Simulation summary

Formula; Symmetry; Functional; Relative energy vs. the R3c polymorph [meV atom⁻¹]
tetragonal LiTaO3; P4/mbm; DFT-PBE; 89.82
tetragonal LiNbO3; P4/mbm; DFT-PBE; 105.2